First-principles data

We ran r2SCAN+rVV10 on C25H30Cl2FeN6O8 in P1, No. 1 and found that its electron effective mass is 4.60 m_0. When YLiOTe in P4/nmm, No. 129 is calculated with DFT (r2SCAN), the hole effective mass in the ab plane is 0.37 m_0 and the effective mass of holes in the c direction is 2.9 m_0. We ran DFT (r2SCAN) on Sc6CP3 in P21/c, No. 14 and found that its nearest-neighbour bond length d(Sc–C) is 2.27 Å and its nearest-neighbour bond length d(Sc–P) is 2.54 Å. We ran DFT (r2SCAN) on MoW2V in Fm-3m, No. 225 and found that its lightness in the CIE L*a*b* color space is 80, its a* is 1, its CIELAB b* (+ yellow, − blue) is 2 and its CIELAB chroma is 2. We ran DFT (r2SCAN) on Mo2ErSbO9 in C2/c, No. 15 and found that its nearest-neighbour bond length d(Mo–O) is 1.73 Å, its nearest-neighbour bond length d(Sb–O) is 1.99 Å and its nearest-neighbour bond length d(Er–O) is 2.27 Å. When Zn9Au3Y in C2/m, No. 12 is calculated with DFT (r2SCAN), the unscreened plasma frequency is 5.04 eV, the RMS Fermi velocity is 6.72 ×10⁵ m/s, the ρ·λ is 14.1 ×10⁻¹⁶ Ω m², the minimum plasma frequency is 4.56 eV, the max. plasma freq. is 5.75 eV and the resistivity–mean free path product along the best axis is 11.7 ×10⁻¹⁶ Ω m². We ran DFT (r2SCAN) on Ti2AgSn in P4/mmm and found that its worst-axis ρ0λ is 86.6 ×10⁻¹⁶ Ω m². When MnPS in P21/c, No. 14 is calculated with DFT (r2SCAN), the average Bader charge of Mn is 0.96 e, the average Bader charge of P is -0.20 e and the average Bader charge of S is -0.76 e. We ran DFT (r2SCAN) on Al3Zn4MgBa2 in P-4m2, No. 115 and found that its net magnetization is 0.05 μ_B/atom. When Al2Sc4Y in R-3m, No. 166 is calculated with DFT (r2SCAN), the volume-normalized absorption cross section of a small nanosphere in water (400–700 nm) is 16 μm²/μm³ and the volume-normalized absorption cross section of a small nanosphere in water (700–1350 nm) is 5.9 μm²/μm³. We ran DFT (r2SCAN) on HoNiGa in Pnma and found that its formation enthalpy is -0.69 eV/atom. When MgBaB12 in Fm-3m, No. 225 is calculated with DFT (r2SCAN), the formation enthalpy is -0.25 eV/atom. We ran r2SCAN+rVV10 on C12H12IN3O in P-1, No. 2 and found that its absolute value of eQV_zz/h at the iodine nucleus is 1936 MHz and its highest I NQR frequency is 581 MHz. When CoRhZnGe in F-43m is calculated with DFT (r2SCAN), the maximum integrated spin magnetization within an atomic sphere is 1.27 μ_B. When C7H8O4 in P21/c, No. 14 is calculated with r2SCAN+rVV10, the calculated direct gap Eg^dir is 4.79 eV. We ran DFT (r2SCAN) on YbP2O6 in Cc, No. 9 and found that its Yb 5d orbital occupancy per atom is 0.7, its band center ε_5d − E_VBM of occupied Yb states is -8.81 eV, its Yb 4f orbital occupancy per atom is 13.9, its band center ε_4f − E_VBM of occupied Yb states is -0.09 eV, its P 3p orbital occupancy per atom is 0.8 and its band center ε_3p − E_VBM of occupied P states is -10.09 eV.